Computed values

compound & symmetry & system & functional & remark & surface energy σ [J/m2] \\
\hline
BiTiNbO6 & Pna21 & (110) surface & r2SCAN+rVV10 & - & 0.91 \\
Pr2TeS & R3m & (01-12) surface & r2SCAN+rVV10 & - & 0.97 \\
tetragonal lead titanate & - & (001) surface plane & r2SCAN & - & 0.68 \\
CuNi4La2Sb3 & P-4m2, tetragonal & (113) surface plane, spin polarization neglected & r2SCAN & - & 1.15 \\
Ta3GeC2 & P63/mmc & (10-10) surface & r2SCAN & - & 1.84 \\
HgTi2N & P6_3/mmc, hexagonal & (20-21) surface plane & r2SCAN & - & 1.75 \\
Cu2CdSiTe2Se2 & Fmm2 & (100) surface & r2SCAN & - & 0.49 \\
LiCrP2O7 (lithium chromium pyrophosphate) & C2, monoclinic & (110) surface plane & r2SCAN+U & may be polar & 1.41 \\
InHg2AgSe4 & Cm, monoclinic & (11-1) surface plane & r2SCAN+rVV10 & - & 0.32 \\
CaCu4In & F-43m & (210) surface & r2SCAN & - & 1.30 \\
NdBiAl2O6 & Imm2 & (121) surface & r2SCAN+rVV10 & - & 1.77 \\
Ti12Zr6O & R-3m, rhombohedral & (02-21) surface plane & r2SCAN & - & 1.96 \\
Hf2ZnN & P63/mmc & (0001) surface & r2SCAN+rVV10 & - & 1.97 \\
CsCl-type cesium auride & - & (321) surface plane & r2SCAN & - & 0.19 \\
Sr14Nb6O29 & P1 & (111) surface & r2SCAN+rVV10 & - & 1.09 \\
NbTl2RbO4 & Imm2, orthorhombic & (010) surface plane & r2SCAN & - & 0.27 \\
Pb3Lu5 & P6_3/mcm, hexagonal & (11-22) surface plane & r2SCAN & - & 1.09 \\
CdHgSeS & R3m, rhombohedral & (02-21) surface plane & r2SCAN & - & 0.37 \\
In4PtSr & Cmcm, orthorhombic & (021) surface plane & r2SCAN+rVV10 & - & 1.01 \\
Y3CrO6 & R-3 & (0001) surface & r2SCAN & - & 1.46 \\
GaTi2Si3 & Amm2, orthorhombic & (104) surface plane & r2SCAN & - & 1.79 \\
Co2Fe5 & R-3m, rhombohedral & (21-37) surface plane & r2SCAN+rVV10 & - & 3.19 \\
In3Sr7N2 & Cmmm, orthorhombic & (001) surface plane & r2SCAN & - & 0.62 \\
SnIrLa3 & Pnma, orthorhombic & (010) surface plane & r2SCAN & - & 0.78 \\